Simulation summary

crystal	symmetry	method	result
Pt<sub>5</sub>P<sub>2</sub>	C2/c	r²SCAN	interband ε<sub>2</sub> at 0.5 eV 62; interband ε<sub>2</sub> at 0.75 eV 35; interband ε<sub>2</sub> at 1 eV 37; interband ε<sub>2</sub> at 1.25 eV 32; interband ε<sub>2</sub> at 1.5 eV 29; interband ε<sub>2</sub> at 2 eV 22
HfTiAg<sub>4</sub>	P4/mmm	r²SCAN	interband ε<sub>2</sub> at 0.5 eV 21; interband ε<sub>2</sub> at 0.75 eV 30; interband ε<sub>2</sub> at 1 eV 34; interband ε<sub>2</sub> at 1.25 eV 33; interband ε<sub>2</sub> at 1.5 eV 28; interband ε<sub>2</sub> at 2 eV 19
HfMo<sub>2</sub>	I4/mmm	r²SCAN	interband ε<sub>2</sub> at 3 eV 23; interband ε<sub>2</sub> at 5 eV 15
SrAgGa<sub>3</sub>	I4mm	r²SCAN	interband ε<sub>2</sub> at 0.5 eV 29; interband ε<sub>2</sub> at 0.75 eV 16; interband ε<sub>2</sub> at 1 eV 16; interband ε<sub>2</sub> at 1.25 eV 26; interband ε<sub>2</sub> at 1.5 eV 42; interband ε<sub>2</sub> at 2 eV 12
Ca2CuAu3Ga4	P-4m2	r²SCAN	interband ε<sub>2</sub> at 3 eV 5.3; interband ε<sub>2</sub> at 5 eV 5.9
ScNb<sub>5</sub>	Cmmm	r²SCAN	interband ε<sub>2</sub> at 3 eV 17; interband ε<sub>2</sub> at 5 eV 14
La<sub>2</sub>MoN<sub>3</sub>	Immm	r²SCAN	interband ε<sub>2</sub> at 0.5 eV 5.3; interband ε<sub>2</sub> at 0.75 eV 3.2; interband ε<sub>2</sub> at 1 eV 2.5; interband ε<sub>2</sub> at 1.25 eV 7.8; interband ε<sub>2</sub> at 1.5 eV 17; interband ε<sub>2</sub> at 2 eV 10
MnIrSi	P-62m	r²SCAN	interband ε<sub>2</sub> at 3 eV 15; interband ε<sub>2</sub> at 5 eV 8.7
Ca<sub>3</sub>Pd<sub>8</sub>In	R3m	r²SCAN	interband ε<sub>2</sub> at 0.5 eV 51; interband ε<sub>2</sub> at 0.75 eV 64; interband ε<sub>2</sub> at 1 eV 55; interband ε<sub>2</sub> at 1.25 eV 43; interband ε<sub>2</sub> at 1.5 eV 30; interband ε<sub>2</sub> at 2 eV 15
Ca<sub>2</sub>RhSi<sub>3</sub>	Fmmm	r²SCAN	interband ε<sub>2</sub> at 3 eV 10; interband ε<sub>2</sub> at 5 eV 5.4
Ba<sub>3</sub>MgAg<sub>2</sub>	P4/mmm	r²SCAN	interband ε<sub>2</sub> at 0.5 eV 38; interband ε<sub>2</sub> at 0.75 eV 13; interband ε<sub>2</sub> at 1 eV 10; interband ε<sub>2</sub> at 1.25 eV 8.3; interband ε<sub>2</sub> at 1.5 eV 6.6; interband ε<sub>2</sub> at 2 eV 8.2
Y2PdTe	R3m	r2SCAN+rVV10	interband ε<sub>2</sub> at 3 eV 11; interband ε<sub>2</sub> at 5 eV 10
NdRh₃Si₂	P6/mmm, no. 191	r²SCAN	interband ε<sub>2</sub> at 0.5 eV 22; interband ε<sub>2</sub> at 0.75 eV 24; interband ε<sub>2</sub> at 1 eV 40; interband ε<sub>2</sub> at 1.25 eV 32; interband ε<sub>2</sub> at 1.5 eV 17; interband ε<sub>2</sub> at 2 eV 18
TmPtP	P-6m2	r²SCAN	interband ε<sub>2</sub> at 0.5 eV 16; interband ε<sub>2</sub> at 0.75 eV 22; interband ε<sub>2</sub> at 1 eV 12; interband ε<sub>2</sub> at 1.25 eV 4.2; interband ε<sub>2</sub> at 1.5 eV 11; interband ε<sub>2</sub> at 2 eV 14
La<sub>2</sub>Ni<sub>7</sub>Al<sub>12</sub>	P-6	r²SCAN	interband ε<sub>2</sub> at 3 eV 17; interband ε<sub>2</sub> at 5 eV 10
Hf<sub>4</sub>NiRh	I422	r²SCAN	interband ε<sub>2</sub> at 3 eV 13; interband ε<sub>2</sub> at 5 eV 8.8
HfZrCO	R3m	r²SCAN	interband ε<sub>2</sub> at 0.5 eV 96; interband ε<sub>2</sub> at 0.75 eV 30; interband ε<sub>2</sub> at 1 eV 9.6; interband ε<sub>2</sub> at 1.25 eV 4.9; interband ε<sub>2</sub> at 1.5 eV 4.6; interband ε<sub>2</sub> at 2 eV 9.0
Y<sub>2</sub>Ag	Cmcm	r²SCAN	interband ε<sub>2</sub> at 0.5 eV 66; interband ε<sub>2</sub> at 0.75 eV 48; interband ε<sub>2</sub> at 1 eV 30; interband ε<sub>2</sub> at 1.25 eV 22; interband ε<sub>2</sub> at 1.5 eV 15; interband ε<sub>2</sub> at 2 eV 14
Y<sub>8</sub>SiSe<sub>3</sub>S<sub>3</sub>	R-3m	r²SCAN	interband ε<sub>2</sub> at 3 eV 4.8; interband ε<sub>2</sub> at 5 eV 6.3
WCrRh<sub>6</sub>	P4/mmm	r²SCAN	interband ε<sub>2</sub> at 0.5 eV 100; interband ε<sub>2</sub> at 0.75 eV 62; interband ε<sub>2</sub> at 1 eV 53; interband ε<sub>2</sub> at 1.25 eV 48; interband ε<sub>2</sub> at 1.5 eV 50; interband ε<sub>2</sub> at 2 eV 46
RhAu5Zn8	I-4	r²SCAN	interband ε<sub>2</sub> at 3 eV 8.1; interband ε<sub>2</sub> at 5 eV 4.3
CsCu<sub>2</sub>Se<sub>2</sub>	I4/mmm	r²SCAN	interband ε<sub>2</sub> at 3 eV 0.41; interband ε<sub>2</sub> at 5 eV 6.9
Mg<sub>4</sub>Pt<sub>15</sub>Sn	P4/mmm	r²SCAN	interband ε<sub>2</sub> at 0.5 eV 74; interband ε<sub>2</sub> at 0.75 eV 45; interband ε<sub>2</sub> at 1 eV 37; interband ε<sub>2</sub> at 1.25 eV 33; interband ε<sub>2</sub> at 1.5 eV 32; interband ε<sub>2</sub> at 2 eV 28
TaRh<sub>5</sub>Zn<sub>4</sub>	P4/mmm	r²SCAN	interband ε<sub>2</sub> at 3 eV 14; interband ε<sub>2</sub> at 5 eV 9.9